First-principles data

Zn<sub>3</sub>Ta<sub>2</sub>O<sub>8</sub> (C2/c), (110) slab
functional: the study of adsorption in HSE06+D4 (starting from r2SCAN's structures)
adsorption energy E<sub>ads</sub> of CO calculated using HSE06 with the D4 dispersion correction: -0.62 eV

wurtz-stannite Ag<sub>2</sub>CdSiS<sub>4</sub>
functional: HSEsol
average volume per atom: 21.6 Å³/atom

lanthanum hafnate pyrochlore
functional: r²SCAN
calculated E<sub>gap</sub>: 4.79 eV
measured: La2Hf2O7 (Fd-3m): band gap = 5.6 eV (film, photoconductivity)

CeRhCd<sub>2</sub> (Cmcm)
functional: r²SCAN
magnetic moment per atom: 0.00 μB per atom

YTi2Ir2 (I4/mmm), (102) surface
functional: r²SCAN
work function: 3.34 eV

ScRh<sub>4</sub>In<sub>3</sub> (I4/mmm), (116) slab
functional: LDA
surface energy: 1.75 J/m²

AlZnLa3S7 (P63, #173)
functional: r²SCAN
crystallographic density D<sub>x</sub>: 4.35 g/cc
energy relative to the most stable decomposition products: 7 meV per atom
energy of cohesion: 5.15 eV per atom

Ti<sub>5</sub>Al<sub>11</sub> (P4mm)
functional: r²SCAN
G: 91 GPa
Young's modulus E: 216 GPa

Bi<sub>7</sub>Cu<sub>16</sub>O<sub>28</sub>(PO<sub>4</sub>) (C2)
functional: r2SCAN+U
magnetic moment per atom: 0.00 μB per atom

Ga<sub>2</sub>BiP (I-42d)
functional: HSE
calculated E<sub>g</sub>^dir: 0.55 eV

RbZn<sub>4</sub>P<sub>3</sub> (P4/mmm)
functional: G₀W₀@r2SCAN, before the exciton
calculated fundamental gap from G0W0 without electron–hole interaction: 1.06 eV

Ce<sub>2</sub>Ni<sub>2</sub>Zn (Immm)
functional: r2SCAN+rVV10
compression modulus: 79 GPa

Hf<sub>2</sub>SnSb<sub>3</sub> (Pmn2<sub>1</sub>)
functional: r2SCAN+rVV10
average volume per atom: 23.4 Å³/atom

Mn<sub>3</sub>Fe<sub>2</sub> (R-3m), (11-20) slab
functional: r²SCAN
surface energy: 1.77 J/m²

TiTa3C4 (Pm-3m)
functional: r²SCAN
average volume per atom: 10.9 Å³/atom

Sr2Pd2Sb (C2/c), (201) surface
functional: r2SCAN+rVV10
surface energy: 0.91 J/m²